Computed values

DFT-PBEsol gives Ge-doped polar orthorhombic ZrO2 (Pca2₁) with Ge on 6.25% of cation sites ((001) film, in-plane biaxial strain 0%, a single quasi-random Zr30Ge2O64 configuration) (remark: not checked against measurements) a one third of the trace of the static dielectric tensor at fixed strain of 27.8, a static dielectric constant perpendicular to the film plane at constant strain of 31.4, a mean electronic dielectric constant of 5.46, a static dielectric tensor component ε11 at fixed strain, with 1 along the long axis a of 21.6, a strain-clamped static dielectric constant εbb of 30.5 and a clamped static relative permittivity along the polar axis c of 31.4. DFT-r2SCAN gives Al_Ga-F complex near the a-Al2O3/a-InGaZnO4 interface (distance from interface 1 into the amorphous InGaZnO4: 2.2 Å) (remark: one site in one model; the glass itself may hold the carrier; an unsure charge correction; the same calculation in HSE06 missed its lab check) a (+1/-1) charge transition level above the VBM of amorphous InGaZnO4 of 0.08 eV. r2SCAN+rVV10 gives polar Pca2₁ orthorhombic ZrO2 ((101) growth plane, -1% biaxial strain) a density of 6.105 g/cm3 and an effective polar phonon frequency of 315 cm^-1. r2SCAN+rVV10 predicts that methoxo(methyl)bis(methylcyclopentadienyl)hafnium adsorbed on amorphous Ta2O5 with 4.7 OH per nm² (1.27 nm² cell) (remark: not checked against measurements; one patch of a glass that a learned potential made; the adsorbed molecule has a nearly broken bond; the slab has a lower form) has a ΔE_ads for the molecularly adsorbed state (negative = stable) of -1.95 eV.